{"compound": "BiPd9Ti2", "space_group": "P4/mmm, No. 123", "method": "DFT-r2SCAN", "wavelength of the dip in R(λ) [nm]": 470, "minimum reflectance of the dip [%]": 61}
{"compound": "Ga2Ni3Zn", "space_group": "P4/mmm, No. 123", "method": "DFT-r2SCAN", "occupation n_3d per Ni atom": 9.0, "centre of gravity of the occupied Ni 3d states with respect to the Fermi energy [eV]": -2.08, "occupation n_3d per Zn atom": 10, "centre of gravity of the occupied Zn 3d states with respect to the Fermi energy [eV]": -7.53, "occupation n_4s per Ga atom": 1.1, "centre of gravity of the occupied Ga 4s states with respect to the Fermi energy [eV]": -7.85}
{"compound": "Cd2CP2O6Cl2·5H2O", "space_group": "P-1", "method": "r2SCAN+rVV10 shifted to the HSE06 gap", "index of refraction at 589 nm for light polarized almost perpendicular to the ac-plane": 1.62, "principal refractive index at 589 nm (axis nearly normal to the ab plane)": 1.66, "a-axis refractive index at 589 nm": 1.70}
{"compound": "Ag2Br2ITl", "space_group": "P21/m, No. 11", "method": "r2SCAN+rVV10", "average volume per atom [A^3/atom]": 30}
{"compound": "GaNb2V3", "space_group": "P63/mmc, No. 194", "method": "DFT-r2SCAN", "modulus of the vanadium nuclear quadrupole coupling e²Qq/h [MHz]": 3.54, "highest-frequency V NQR line [MHz]": 0.758, "principal component of the electric field gradient at the gallium site [×10²¹ V/m²]": -2.55, "asymmetry parameter of the electric field gradient at Ga": 0.00, "modulus of the gallium nuclear quadrupole coupling e²Qq/h [MHz]": 10.5, "highest-frequency Ga NQR line [MHz]": 5.27}
{"compound": "Ag3Br8Na2", "space_group": "C2/m, No. 12", "method": "r2SCAN+rVV10", "plasma frequency ωp [eV]": 1.94, "vF,rms [×10⁵ m/s]": 2.76, "ρ0λ product [×10⁻¹⁶ Ω m²]": 38.9, "smallest intraband plasma frequency [eV]": 0.17, "ωp,max [eV]": 2.38, "best-axis ρλ [×10⁻¹⁶ Ω m²]": 22.3}
{"compound": "Ca5Ga2Sn", "space_group": "I4/mcm, No. 140", "method": "DFT-r2SCAN", "Bader volume averaged over Ca sites [Å³]": 17.3, "Bader volume averaged over Ga sites [Å³]": 42.4, "Bader volume averaged over Sn sites [Å³]": 67.8}
{"compound": "Cr2O14P4Sr", "space_group": "P-1, No. 2", "method": "r2SCAN+U shifted to the HSE06 gap", "threshold energy for direct absorption of 1 per micrometer [eV]": 5.07, "calculated absorption onset relative to the band gap [eV]": 0.49, "threshold energy for direct absorption of 10 per micrometer [eV]": 6.58, "direct contribution to the absorption coefficient at 589 nm [per μm]": 0.00, "theoretical maximum power conversion efficiency of a 0.5 μm thick solar cell from direct absorption [%]": 0.0}